First-principles data

## Cd3HgZn2Te6 (P3m1), at 1.5 GPa
DFT (PBEsol) results
remark: without LO-TO splitting
highest optical phonon frequency at Γ: 195 cm^-1

## Fe2Ni (#227)
DFT (PBEsol) results
ρ: 8.458 g/cm^3
avg. NN distance r_NN: 2.409 Å
unit-cell parameter a: 6.444 Å
average of the 16 shortest interatomic distances from the Ni site: 2.701 Å